Simulation summary

- Ti3VO8 (P-4m2, #115), uniaxial strain ∥ [001]: +3%: r²SCAN maximum local spin moment 1.059 Bohr magnetons
- K2MnSi2O6 (C2221, #20): r²SCAN maximum local spin moment 4.470 Bohr magnetons
- Na2FeO4 (Cmcm, #63), biaxially strained by -0.8% in the (001) plane: HSE maximum local spin moment 1.491 Bohr magnetons
- rhombohedral BiFeO3 (R3c), -2% uniaxial strain along [0001]: GGA-PBEsol maximum local spin moment 3.589 Bohr magnetons, elastic strain energy 2.123 meV per atom, tension-positive uniaxial stress -2.503 GPa [expt.: unstrained BiFeO3 (R3c): ordered moment = 3.8 μB (for Fe, approximate)]
- GdAg3Si2 (P6/mmm): LDA maximum local spin moment 6.971 Bohr magnetons
- FeSb2F12 (I-42d, #122): PBE+U maximum local spin moment 3.810 Bohr magnetons
- Ca3InFeO6 (R-3c): PBE+U maximum local spin moment 4.240 Bohr magnetons
- Tl4VSnF12 (P-3m1, #164): GGA-PBE maximum local spin moment 0.935 Bohr magnetons